Computed values

formula, symmetry, functional, result
ZnTiF6·6H2O, R-3, r2SCAN+rVV10, C15 -1.2 GPa
VPd6Cu, P4/mmm, DFT (r2SCAN), C11 231 GPa; C12 162 GPa; C13 156 GPa; C33 228 GPa; C44 94.5 GPa; C66 100 GPa